Calculated properties

Calculations on orthorhombic ZnGeN$_2$ in Pna2$_1$, No. 33 (shear strain of +1.5% between the [001] and [010] directions) with PBE+D3(BJ) yield a conduction-band effective mass of 0.18 m₀.

With DFT (PBE), we obtain for ordered Mg$_{0.5}$Zn$_{0.5}$S$_{0.5}$Se$_{0.5}$ in P3m1, No. 156 ((0001) in-plane biaxial strain of +2%, no out-of-plane cell relaxation) a conduction-band effective mass of 0.20 m₀.

With BLYP+D3(BJ), we obtain for In$_2$O$_3$ in R$\bar{3}$, No. 148 (shear strain of +5.4% between the [0001] and [11$\bar{2}$0] directions) a conduction-band effective mass of 0.14 m₀. In the lab, unstrained In2O3 (Ia-3) shows an electron mass of 0.3 m_e (density-of-states).

With DFT (PBE), we obtain for GeTiO$_3$ in Amm2, No. 38 (remark: doubtful) a conduction-band effective mass of 1.58 m₀.